DFT results

Calculations on the (110) surface of Sr4ZnIn3 in P4/mmm (8.3 Å film) with SOGGA (remark: doubtful: it includes the strain energy of another functional's geometry) yield an E_surf of 0.6 J m-2.
With DFT-HSE06, we obtain for the (010) surface of Sc2HfPd3Ge3 in Amm2 (17.4 Å film) (remark: doubtful: it includes the strain energy of another functional's geometry) an E_surf of 1.8 J m-2.
With mBEEF, we obtain for a (0 1 0)-oriented surface of Sc2Se3 (scandium sesquiselenide) in P21/m, no. 11 (slab thickness = 7.6 Å) an EA of 4.4 eV.
With DFT (LDA), we obtain for a (1 1 0)-oriented surface of BaScAuTe3 in Cmcm, no. 63 (slab thickness = 12.5 Å) (remark: doubtful: it includes the strain energy of another functional's geometry) an E_surf of 0.6 J m-2.
Calculations on Nb6IrAu in Pm-3, no. 200 with DFT-r2SCAN yield an E_form of -0.3 eV atom⁻¹.
Calculations on a (1 0 0)-oriented surface of ZrTiZnGa in I-4m2, no. 119 (slab thickness = 6.2 Å) with DFT-r2SCAN yield an E_surf of 1.7 J m-2.
Calculations on a (1 0 0)-oriented surface of CaCu2Al2 in I4/mmm, no. 139 (slab thickness = 8.3 Å) with DFT-PBEsol yield a calculated band gap Eg of 0.0 eV.
Calculations on a (1 0 0)-oriented surface of Y2Sc3GaN6 in C2/m, no. 12 (slab thickness = 20.6 Å) with DFT-PBEsol yield an EA of 2.8 eV.